Computed values

Formula	Symmetry	Case	Functional	Remark	Result	measured
Pmmm KAuO2(010) on Pm-3m BaSnO3(100)	-	-	r2SCAN+rVV10	-	separation work 0.632 J/m^2; shortest interatomic distance across the interface 2.81 Å; interfacial dipole -1.81 eV	-
Pm-3m Cu3Au(100) on P4/nmm LaSF(101), fit 3	-	-	r2SCAN+rVV10	this method failed a lab check: work of separation	separation work 1.34 J/m^2	-
Fm-3m Fe3Al(111) on Fm-3m TiN(100), fit 2	-	-	r2SCAN+rVV10	-	separation work 2.90 J/m^2; shortest interatomic distance across the interface 1.90 Å; V_CPD 1.00 eV	-
Nb3Sn(110) (Pm-3n)/TaN(10-10) (P-6m2)	-	-	r2SCAN+rVV10	-	separation work 3.67 J/m^2; shortest interatomic distance across the interface 2.00 Å; V_CPD -1.74 eV	-
P2/c ScNbO4(110) on F-43m AlSb(110)	-	-	r2SCAN+rVV10 with HSE06 band edges	-	valence-band offset (ScNbO4 minus AlSb) -3.71 eV; conduction-band offset (ScNbO4 minus AlSb) -0.131 eV	-
InP(110) (F-43m)/Ba2HfS4(001) (I4/mmm)	-	-	r2SCAN+rVV10	-	separation work 0.456 J/m^2; shortest interatomic distance across the interface 2.60 Å; interfacial dipole 1.52 eV	-
P63/mcm Hf5Ge3(10-11) on Fddd TiSi2(111)	-	-	r2SCAN+rVV10	-	separation work 3.32 J/m^2; shortest interatomic distance across the interface 2.41 Å; V_CPD -1.05 eV	-
RuSb2(110) (Pnnm) on ZrSe3(001) (P2_1/m), lattice match 2	-	-	r2SCAN+rVV10 with HSE06 band edges	-	valence-band offset (RuSb2 minus ZrSe3) -0.126 eV; conduction-band offset (RuSb2 minus ZrSe3) -0.551 eV	-
ZrSe2/HfNBr vdW heterojunction	-	-	r2SCAN+rVV10	-	interlayer binding energy 13.6 meV Å⁻²; interlayer distance 3.46 Å; interfacial dipole 0.103 eV	-
Eu3InO	Pm-3m	-	r²SCAN	-	mean atomic volume 26 A^3/atom	-
bcc Cu	-	(310) face	r²SCAN	-	workfunction 4.4 eV	Cu (Fm-3m): work function 4.8 eV (photoelectric)
Ge(100) contacted by PtGe	-	-	r2SCAN with HSE06 band edges	-	Schottky barrier Φ_n 0.774 eV; Schottky barrier Φ_p -0.122 eV	-
Ba3(AsO4)2	R-3m	-	r²SCAN	-	density 5.57 g/cm^3; formation energy ΔE_cp relative to the most competing phases -171 meV/atom; cohesion energy 5.18 eV atom⁻¹	density 5.612 g/cm³ (trigonal)
SrCaSn(001) (Pnma)/MoSe2(0001) (P6_3/mmc)	-	-	r2SCAN+rVV10	-	separation work 0.680 J/m^2; shortest interatomic distance across the interface 2.96 Å; interfacial dipole -1.64 eV	-
bilayer VAgP2Se6	-	-	r2SCAN+rVV10	this method failed a lab check: work of separation	interfacial work of separation 0.262 J/m^2	-
LaMn2Si2	I4/mmm	-	r²SCAN	-	density 5.48 g/cm^3; formation energy ΔE_cp relative to the most competing phases -79 meV/atom; cohesion energy 4.58 eV atom⁻¹; density of states at the Fermi level 0.58 per eV per atom	-